First-principles data

DFT (r2SCAN) run on PtAlO4 [I41md] finished: per-axis rms displacement of Pt atoms from equilibrium at 298 K = 0.043 Å, per-axis rms displacement of Al atoms from equilibrium at 298 K = 0.059 Å, per-axis rms displacement of O atoms from equilibrium at 298 K = 0.064 Å
DFT (r2SCAN) run on Ca3N2 [Ia-3] finished: per-axis rms displacement of Ca atoms from equilibrium at 298 K = 0.084 Å, per-axis rms displacement of N atoms from equilibrium at 298 K = 0.089 Å